{"formula": "rhombohedral Mg1 O2 Zn1 (10-10)", "sg": "R-3m", "case": "4.4 Å thin film", "xc": "GGA-PBE", "average nearest-neighbor distance ⟨d_NN⟩ [Å]": 1.909, "extent of the slab's atomic coordinates along the surface normal [Å]": 4.528, "shortest nearest-neighbor distance [Å]": 1.778}
{"formula": "orthorhombic Ga1 In1 Sb2 (100)", "sg": "Pmn21", "case": "4.4 Å thin film", "xc": "GGA-PBEsol", "average nearest-neighbor distance ⟨d_NN⟩ [Å]": 2.650, "extent of the slab's atomic coordinates along the surface normal [Å]": 2.984, "shortest nearest-neighbor distance [Å]": 2.600}